First-principles data

Calculations on the (110) surface of zinc-blende ZnS (F-43m) (13.3 Å film) with PBEsol yield a calculated lowest direct bandgap of 2.311 eV. In experiments on bulk ZnS (zincblende, F-43m), the band gap is 3.7 eV (300 K).
Calculations on LiCuH2 (I-42d) with HSE06 yield a calculated lowest direct bandgap of 3.759 eV.
Calculations on the (11-20) surface of Cd2SeTe (P3m1) (8.9 Å film) with r²SCAN yield a calculated lowest direct bandgap of 1.970 eV.
With PBEsol, we obtain for a rock salt barium monotelluride(110) slab (No. 225) (9.8 Å slab) a calculated lowest direct bandgap of 1.716 eV.
Calculations on the (100) surface of GaNbO$_4$ (gallium orthoniobate) (No. 119) (5.7 Å slab) with BLYP yield a calculated lowest direct bandgap of 1.892 eV.
Calculations on a two-dimensional structure of Bi$_2$Te$_3$ (dibismuth tritelluride) (No. 166) (2-layer slab) with PBE+D3 yield a calculated lowest direct bandgap of 0.593 eV. Experiment gives bulk Bi2Te3 (R-3m) a smallest direct gap of 0.18 eV.
With RPBE, we obtain for a rock salt lithium chloride(110) slab (No. 225) (20.0 Å slab) a calculated lowest direct bandgap of 5.224 eV. Experimentally, bulk LiCl (Fm-3m) has a band gap of 9.33 eV.
Calculations on the (111) surface of Cs2SnI6 (Fm-3m) (13.3 Å film) with PBE yield a calculated lowest direct bandgap of 0.212 eV.
Calculations on ordered In$_{0.6}$Ga$_{0.4}$P$_{0.6}$As$_{0.4}$ (No. 8) with HSE06@PBE yield a calculated lowest direct bandgap of 0.806 eV.
With PBEsol, we obtain for a marcasite-type iron diselenide(010) slab (No. 58) (14.5 Å slab) (remark: doubtful: the gap is so narrow that the bands may be crossed or inverted) a calculated lowest direct bandgap of 0.159 eV.
Calculations on an ordered Hf$_{0.5}$Ti$_{0.5}$O$_2$(010) slab (No. 18) (7.6 Å slab) with PBEsol yield a calculated lowest direct bandgap of 2.634 eV.
With HSE06@PBE, we obtain for NaCl-type strontium monosulfide a calculated lowest direct bandgap of 4.062 eV. When SrS (Fm-3m) is measured, the smallest direct gap is 4.83 eV (NaCl type, single crystal, 2 K, direct gap at X point).